Task: estimate the PBEsol result for Al_4 on θ-TaN(0001) terminated by 1 ML NH at the next N sites (no reaction with the surface) (remark: the same calculation in r2SCAN+rVV10 missed its lab check; rests on an intact structure that is metastable against reacting with the surface; an idealized termination).
Answer: energy of the non-flat (heaped or upright) geometry referenced to the flat-lying geometry -0.70 eV

Q: What does HSE06+D3(BJ)//r2SCAN+rVV10 give for Ru_4 cluster on β-Si3N4(10-10) with 4.5 NH2 and 4.5 NH groups per nm² (no reaction with the surface) (remark: the same calculation in r2SCAN+rVV10 missed its lab check; may include a change of the surface itself; an atom lies within the surface; a lower flat form between the capping groups may have been missed; rests on an intact structure that is metastable against reacting with the surface)?
A: The energy of the non-flat (heaped or upright) geometry referenced to the flat-lying geometry is -0.51 eV.

Task: estimate the HSE06+D3(BJ)//r2SCAN+rVV10 result for a Nb cluster of 2 atoms on the Si(111) surface, each top Si site bearing a single CH3 (no reaction with the surface) (remark: the same calculation in r2SCAN+rVV10 missed its lab check; rests on an intact structure that is metastable against reacting with the surface).
Answer: energy of the non-flat (heaped or upright) geometry referenced to the flat-lying geometry 0.18 eV

Task: estimate the PBEsol result for a 5-atom Pd cluster on the bare GaAs(110) surface (no reaction with the surface) (remark: the same calculation in r2SCAN+rVV10 missed its lab check; an atom lies within the surface; a larger cell may hold a lower, longer shape; rests on an intact structure that is metastable against reacting with the surface; the flat form isn't level).
Answer: energy of the non-flat (heaped or upright) geometry referenced to the flat-lying geometry -0.06 eV